formula, symmetry, system, method, remark, result
Zr6Ga2Al(10-10) surface, P-62m, 6.5 Å thin film, DFT (PBEsol), -, electronic DOS in a window of about ±0.2 eV centered on the Fermi energy 1.836 states/eV per atom
La2Rh2Au, Cmmm, "(110) surface, 7.6 Å film", DFT (PBEsol), -, electronic DOS in a window of about ±0.2 eV centered on the Fermi energy 0.579 states/eV per atom
PtNiO2(11-20) surface, R-3m, 8.5 Å thin film, hybrid DFT (HSE06), not the ground state, electronic DOS in a window of about ±0.2 eV centered on the Fermi energy 0.216 states/eV per atom; spin polarization P close to the Fermi level 64.90 %; maximum local spin moment 1.533 μB
Pd6Cu2Ge, C2/m, -, hybrid DFT (HSE06), -, electronic DOS in a window of about ±0.2 eV centered on the Fermi energy 0.264 states/eV per atom
Y5CN4(11-20) surface, R-3m, 6.9 Å thin film, DFT (r2SCAN), -, electronic DOS in a window of about ±0.2 eV centered on the Fermi energy 0.416 states/eV per atom
GaAlGe, -, "(110) thin film, thickness t ≈ 11 Å (ordered-cell indices), In substitution at the outermost Al sites", DFT (r2SCAN), -, electronic DOS in a window of about ±0.2 eV centered on the Fermi energy 0.392 states/eV per atom
CrNi2, I4/mmm, -, DFT-LDA, -, electronic DOS in a window of about ±0.2 eV centered on the Fermi energy 1.058 states/eV per atom; average Fermi velocity 3.097 10⁵ m/s
W5Cr, C2/m, -, DFT (PBEsol), -, electronic DOS in a window of about ±0.2 eV centered on the Fermi energy 0.531 states/eV per atom
Ba2AuSi, R3m, -, r²SCAN+SOC, -, electronic DOS in a window of about ±0.2 eV centered on the Fermi energy 0.646 states/eV per atom; average Fermi velocity 3.282 10⁵ m/s
CoCu4Al5(010) surface, C2/m, 4.0 Å thin film, hybrid DFT (HSE06), -, electronic DOS in a window of about ±0.2 eV centered on the Fermi energy 0.315 states/eV per atom; spin polarization P close to the Fermi level 1.99 %; maximum local spin moment 1.785 μB
PdAu4Ag4, I4/mmm, -, AM05, -, electronic DOS in a window of about ±0.2 eV centered on the Fermi energy 0.253 states/eV per atom
Ta2Mn, I4/mmm, -, HSE03, -, electronic DOS in a window of about ±0.2 eV centered on the Fermi energy 0.294 states/eV per atom; average Fermi velocity 7.434 10⁵ m/s
Ti3Ru2, P4/mmm, -, DFT (PBEsol), -, electronic DOS in a window of about ±0.2 eV centered on the Fermi energy 0.614 states/eV per atom; modulus of rigidity (Hill average) 98.18 GPa; isotropic Young's modulus in the Voigt–Reuss–Hill (VRH) scheme 252.3 GPa; C11 388.6 GPa; C12 108.7 GPa; C13 115.9 GPa
LaZnGa3, -, "(100) thin film, around 9 angstroms thick, outermost gallium swapped out for aluminum", AM05, doubtful, electronic DOS in a window of about ±0.2 eV centered on the Fermi energy 0.493 states/eV per atom
Sc5Ag4In, P4/mmm, "(110) surface, 7.2 Å film", DFT-LDA, -, electronic DOS in a window of about ±0.2 eV centered on the Fermi energy 1.188 states/eV per atom
Mn2Co2SiGe(11-20) surface, P-6m2, 7.9 Å thin film, hybrid DFT (HSE06), -, electronic DOS in a window of about ±0.2 eV centered on the Fermi energy 0.250 states/eV per atom; spin polarization P close to the Fermi level 10.89 %; maximum local spin moment 3.857 μB